rubidium indium aluminum fluoride Rb2InAlF6 [P-1, #2]
functional: r2SCAN+rVV10
theoretical E_gap: 4.50 eV

LiNb2O5 [Cc]
functional: r2SCAN
remark: the magnetic order is undecided
magnetic moment per atom: 0.12 μB/atom